Simulation summary

Within DFT (r2SCAN), recoil-free γ-ray resonance absorption by tin-119 in Ni2SbSnTi2 [R3m] is found to have a chemical isomer shift of tin relative to SnO2 or CaSnO3 of 1.49 mm/s, a quadrupolar splitting for Sn of -0.05 mm/s, a zz component of the Sn electric-field-gradient tensor in its principal axis system of 0.62 ×10²¹ V/m² and an asymmetry parameter of the electric field gradient at Sn of 0.00.

The 119Sn Mössbauer spectrum of SrAu2GaSn [P4/nmm] was studied in DFT (r2SCAN), where its chemical isomer shift of tin relative to SnO2 or CaSnO3 equals 2.20 mm/s, its quadrupolar splitting for Sn equals 1.07 mm/s, its zz component of the Sn electric-field-gradient tensor in its principal axis system equals -12.9 ×10²¹ V/m² and its asymmetry parameter of the electric field gradient at Sn equals 0.00.

Recoil-free γ-ray resonance absorption by tin-119 in Br8Hg2Sn [C2/m] was studied in r2SCAN+rVV10, where its chemical isomer shift of tin relative to SnO2 or CaSnO3 equals 1.18 mm/s, its quadrupolar splitting for Sn equals 0.36 mm/s, its zz component of the Sn electric-field-gradient tensor in its principal axis system equals -4.34 ×10²¹ V/m² and its asymmetry parameter of the electric field gradient at Sn equals 0.26.

Within DFT (r2SCAN), recoil-free γ-ray resonance absorption by tin-119 in AuSmSn [P6_3mc] is found to have a chemical isomer shift of tin relative to SnO2 or CaSnO3 of 1.75 mm/s, a quadrupolar splitting for Sn of -0.71 mm/s, a zz component of the Sn electric-field-gradient tensor in its principal axis system of 8.54 ×10²¹ V/m² and an asymmetry parameter of the electric field gradient at Sn of 0.00.

Within r2SCAN+rVV10, recoil-free γ-ray resonance absorption by tin-119 in BaK2Sb2Sn [Pmc2_1] is found to have a chemical isomer shift of tin relative to SnO2 or CaSnO3 of 2.48 mm/s, a quadrupolar splitting for Sn of 1.14 mm/s, a zz component of the Sn electric-field-gradient tensor in its principal axis system of -13.7 ×10²¹ V/m² and an asymmetry parameter of the electric field gradient at Sn of 0.26.

Recoil-free γ-ray resonance absorption by tin-119 in FSe2SnSr [P4/nmm] was studied in DFT (r2SCAN), where its chemical isomer shift of tin relative to SnO2 or CaSnO3 equals 2.54 mm/s, its quadrupolar splitting for Sn equals 1.25 mm/s, its zz component of the Sn electric-field-gradient tensor in its principal axis system equals -15.0 ×10²¹ V/m² and its asymmetry parameter of the electric field gradient at Sn equals 0.00.

Within DFT (r2SCAN), recoil-free γ-ray resonance absorption by tin-119 in Sc2SnZn2 [P4/mbm] is found to have a chemical isomer shift of tin relative to SnO2 or CaSnO3 of 1.60 mm/s, a quadrupolar splitting for Sn of 0.36 mm/s, a zz component of the Sn electric-field-gradient tensor in its principal axis system of -4.36 ×10²¹ V/m² and an asymmetry parameter of the electric field gradient at Sn of 0.00.

Within DFT (r2SCAN), the 119Sn Mössbauer spectrum of Sc4AuSnN2 [P-6m2] is found to have a chemical isomer shift of tin relative to SnO2 or CaSnO3 of 2.14 mm/s, a quadrupolar splitting for Sn of 2.75 mm/s, a zz component of the Sn electric-field-gradient tensor in its principal axis system of -33.1 ×10²¹ V/m² and an asymmetry parameter of the electric field gradient at Sn of 0.00.